Simulation summary

Task: estimate the DFT (r2SCAN) result for EuPd2Cu3 [P6/mmm].
Answer: DOS at the Fermi level 0.79 per eV per atom

Q: What does DFT (r2SCAN) give for La4Zn2Ga [R-3m]?
A: The DOS at the Fermi level is 0.89 per eV per atom.

Task: estimate the DFT (r2SCAN) result for GaRh2O6 [P42/mnm].
Answer: DOS at the Fermi level 0.23 per eV per atom

Task: estimate the r2SCAN+rVV10 result for Cs3Tl2NpSe6 [C2/m].
Answer: DOS at the Fermi level 0.43 per eV per atom

Task: estimate the DFT (r2SCAN) result for TaCu4Au5 [P4/mmm].
Answer: DOS at the Fermi level 0.36 per eV per atom

Task: estimate the DFT (r2SCAN) result for MgAu3Zn [P21/m].
Answer: DOS at the Fermi level 0.23 per eV per atom

Q: What does DFT (r2SCAN) give for La2Ag3Al [Cm]?
A: The DOS at the Fermi level is 0.64 per eV per atom.

Q: What does DFT (r2SCAN) give for β-IrSn4?
A: The DOS at the Fermi level is 0.33 per eV per atom.

Q: What does DFT (r2SCAN) give for La2MgPt4Sb3 [P-4m2]?
A: The DOS at the Fermi level is 0.46 per eV per atom.

Q: What does r2SCAN+rVV10 give for HgSn2As2 [R-3m]?
A: The DOS at the Fermi level is 0.29 per eV per atom.

Task: estimate the DFT (r2SCAN) result for Rb2AcF6 [Immm].
Answer: DOS at the Fermi level 0.92 per eV per atom

Task: estimate the DFT (r2SCAN) result for La2MgAg4Al3 [P-4m2].
Answer: DOS at the Fermi level 0.65 per eV per atom

Task: estimate the DFT (r2SCAN) result for Ti4Bi2N [I4/mmm].
Answer: DOS at the Fermi level 0.53 per eV per atom

Q: What does r2SCAN+rVV10 give for TaPtSe5 [Cmcm]?
A: The DOS at the Fermi level is 0.20 per eV per atom.

Task: estimate the DFT (r2SCAN) result for Ru2CrGa [P4/mmm].
Answer: DOS at the Fermi level 0.44 per eV per atom

Task: estimate the DFT (r2SCAN) result for Rh4Ga3Sn [I4/mmm].
Answer: DOS at the Fermi level 0.31 per eV per atom

Task: estimate the DFT (r2SCAN) result for La2MgNi3Sb4 [P-4m2].
Answer: DOS at the Fermi level 0.35 per eV per atom

Q: What does DFT (r2SCAN) give for Heusler Ni2TaAl?
A: The DOS at the Fermi level is 0.51 per eV per atom.

Task: estimate the DFT (r2SCAN) result for Y3PtAl5 [P-62m].
Answer: DOS at the Fermi level 0.27 per eV per atom

Q: What does DFT (r2SCAN) give for Zn3Al5 [P4/mmm]?
A: The DOS at the Fermi level is 0.33 per eV per atom.

Q: What does DFT (r2SCAN) give for La4Ga3 [R-3]?
A: The DOS at the Fermi level is 0.98 per eV per atom.

Task: estimate the DFT (r2SCAN) result for La2Ag3Zn4Ga [P-4m2].
Answer: DOS at the Fermi level 0.68 per eV per atom

Q: What does DFT (r2SCAN) give for ZrAuGa [P-6m2]?
A: The DOS at the Fermi level is 0.30 per eV per atom.

Q: What does DFT (r2SCAN) give for CaCuAuGa2 [I-4m2]?
A: The DOS at the Fermi level is 0.42 per eV per atom.

Q: What does DFT (r2SCAN) give for LaCuAl4Ge2 [R-3m]?
A: The DOS at the Fermi level is 0.18 per eV per atom.

Task: estimate the DFT (r2SCAN) result for Ni5Ga3Sn2 [Cmcm].
Answer: DOS at the Fermi level 0.39 per eV per atom

Q: What does DFT (r2SCAN) give for FeCo7 [P4/mmm]?
A: The DOS at the Fermi level is 0.69 per eV per atom.

Task: estimate the r2SCAN+rVV10 result for La5AsS4 [I4/mmm].
Answer: DOS at the Fermi level 0.46 per eV per atom

Task: estimate the DFT (r2SCAN) result for ScNiSn2 [Cmcm].
Answer: DOS at the Fermi level 0.44 per eV per atom

Task: estimate the DFT (r2SCAN) result for SrIrGa2 [Cmcm].
Answer: DOS at the Fermi level 0.48 per eV per atom

Task: estimate the r2SCAN+rVV10 result for NiCoTe2 [Ibam].
Answer: DOS at the Fermi level 0.54 per eV per atom

Task: estimate the DFT (r2SCAN) result for Y8PSe3S4 [R-3m].
Answer: DOS at the Fermi level 0.42 per eV per atom